Calculated properties

rhombohedral Cs5AuAs2 [No. 166] by DFT (PBEsol) → directionally averaged hole effective mass (harmonic mean) 0.631 m0, modulus of rigidity (Hill average) 6.72 GPa, VRH-averaged elastic modulus E 17.81 GPa, c11 30.05 GPa, c12 14.93 GPa
Pt2Au2Cu3 [P-1] by HSE06 hybrid DFT → calculated band gap 0.00 eV
BaIr2B2 [I4/mmm], neutral Ba vacancy, 25-atom cell, from the pure elements by r²SCAN+rVV10 (remark: doubtful: it includes the strain energy of another functional's geometry) → defect formation energy 3.32 eV
tetragonal perovskite SrNbO3 [No. 140], neutral oxygen vacancy (4-fold site), 40-atom host supercell, chemical potentials taken from the elemental phases by DFT (PBEsol) → defect formation energy 6.09 eV
trigonal CoAg [No. 164] by DFT (PBEsol) → polycrystalline longitudinal sound velocity 4.771 km/s, S-wave velocity of the polycrystalline material 2.350 km/s, ΘD (elastic) 328.3 K
tetragonal ZnIn2SnP4 [No. 121], titanium replacing indium, 1/8 substitution by HSE06 hybrid DFT → calculated E_gap (HOMO-LUMO) 1.453 eV, total spin moment per cell 1 μB, largest local spin magnetic moment μ_spin 0.832 μB
rhombohedral Ta2V3Ni [No. 166], manganese replacing tantalum, 1/8 substitution by BEEF-vdW (remark: doubtful: it includes the strain energy of another functional's geometry) → substitution energy E_sub 0.91 eV
HAlSO5 [C2/c], neutral Al vacancy, 32-atom cell by r²SCANh → calculated widest band gap in the vicinity of the Fermi level 5.639 eV, calculated E_gap (HOMO-LUMO) 0.000 eV, total spin moment per cell 3 μB, largest local spin magnetic moment μ_spin 0.723 μB